Compound & Space group & Method & Remark & m$_{e}$* [mₑ] \\
\hline
YZnSbO & P4/nmm, No. 129 & DFT (PBEsol) & doubtful: the gap is so narrow that the bands may be inverted & 0.88 \\
Rb$_{3}$K$_{3}$Te$_{2}$F$_{2}$ & Fmmm, No. 69 & r2SCAN meta-GGA & - & 0.29 \\